According to PET-OMAD-S (machine-learned potential), SnGeC4 in P3m1, #156 has a bulk modulus K of 144 GPa.

According to MACE-MPA-0 (machine-learned potential), CdHg4Se4Te in Imm2, #44 has a bulk modulus K of 39 GPa.

At the PET-OMat-S (machine-learned potential) level, ZnHgCd2STe3 in Amm2, #38 shows a bulk modulus K of 38 GPa.

At the SevenNet-0 (machine-learned potential) level, sodium lithium platinum oxide (Na2Li2PtO4) in C2/m, #12 shows a bulk modulus K of 63 GPa.

At the HISS level, Zn2Ge in Fm-3m shows a bulk modulus K of 74 GPa.

According to MACE-MPA-0 (machine-learned potential), the Ir-Cu compound IrCu in Pm-3m, #221 has a bulk modulus K of 230 GPa.

At the PET-OMAD-S (machine-learned potential) level, TiIrGe in P63/mmc shows a bulk modulus K of 192 GPa.

According to PBEsol, AgHg2I5 in P1 has a bulk modulus K of 5 GPa.

At the PET-OMat-S (machine-learned potential) level, the Y-Hf-Rh compound YHf2Rh3 in P4/mmm, #123 shows a bulk modulus K of 138 GPa.

According to MACE-MPA-0 (machine-learned potential), InGa2As2Sb in Cm has a bulk modulus K of 48 GPa.

According to PET-MAD-S 1.6 (machine-learned potential), the Li-Ag-Cu compound Li5AgCu4 in Cmmm, #65 has a bulk modulus K of 42 GPa.

At the PBEsol level, the Ta-Mo compound TaMo5 in C2/m, #12 shows a bulk modulus K of 269 GPa.

According to PET-OMAD-S (machine-learned potential), MgCd2C3N6 in C2/m has a bulk modulus K of 95 GPa.

According to GFN1-xTB (tight binding), Be4Te3O in P-43m has a bulk modulus K of 79 GPa.

At the PET-OMat-S (machine-learned potential) level, WRh2Cu in I4/mmm shows a bulk modulus K of 249 GPa.

At the LDA level, ZnCs2Cl2Br2 in I4/mmm, #139 shows a bulk modulus K of 25 GPa.

At the PBEsol level, La3Y2LuSb3Bi3 in Cm shows a bulk modulus K of 59 GPa.

According to EAM (force field), the Mg-W-Pd compound MgWPd6 in P4/mmm, #123 has a bulk modulus K of 132 GPa.

According to PBEsol, strontium bismuth niobium oxide (Sr2BiNbO6) in R-3, #148 has a bulk modulus K of 129 GPa.

According to PBEsol+SOC, MgHfAuZn in F-43m has a bulk modulus K of 118 GPa.

At the PBEsol level, K2AgLiTeSe in I212121 shows a bulk modulus K of 26 GPa.

At the PET-OMat-S (machine-learned potential) level, Ti4AuC2Sb in P-6m2 shows a bulk modulus K of 140 GPa.

At the PET-OMat-S (machine-learned potential) level, CsHS3 in P21, #4 shows a bulk modulus K of 6 GPa.

According to PET-OMat-S (machine-learned potential), HfTa2CN2 in Immm has a bulk modulus K of 283 GPa.